Calculated properties

OFR2 run on Ge7Si6C3 (R3m), As substituting for Ge (site 1 of 7), 14.3% As finished: N(E) within ~0.4 eV of E_F = 0.172 states/eV per atom